Simulation summary

Crystal; System; Theory; Remark; dNN of Rb [Å]
an extra Rb atom in porous organosilicate glass (SiCOH) with two methyl groups to three Si; charge +1, mean over cells' lowest sites; r²SCAN; "this method missed its lab check; the glass is a bond-switching model"; 2.94